Computed values

Q: What does r2SCAN+rVV10 give for the reaction O-H* + Hf(NMe2)4 → O-Hf(NMe2)3* + HNMe2 (Hf(NMe2)4 = tetrakis(dimethylamido)hafnium) at a full inhibitor layer of pinacolborane (bound by HBpin + H* → BC6H12O2* + H2; 3.3 per nm²), less one molecule per cell, on amorphous HfO₂ with 6.7×10¹⁴ OH/cm² (simulation cell cross-section 1.19 nm²) (remark: not checked against measurements; a surface atom is drawn up, over an unknown barrier; an unconfirmed saddle; one patch of a glass that a learned potential made)?
A: The energy of the transition state with respect to the separated reactants is 1.82 eV, the barrier height measured from the adsorbed state is 2.74 eV and the change in transition-state energy due to the inhibitor (inhibited − uninhibited, most favorable site on each) is 3.87 eV.

Q: What does rev-vdW-DF2//r2SCAN+rVV10 give for the reaction MoO2Cl2 → MoO2Cl* + Cl* at a full inhibitor layer of aniline (bound by aniline → C6H6N* + ½ H2; 3.5 per nm²) on W(110) with a (2×1) overlayer of 0.5 ML O in threefold hollow sites (simulation cell cross-section 1.70 nm²) (remark: not checked against measurements; the top may be a constrained point on the way into the layer)?
A: The energy of the transition state with respect to the separated reactants is 0.33 eV and the change in transition-state energy due to the inhibitor (inhibited − uninhibited, most favorable site on each) is 2.09 eV.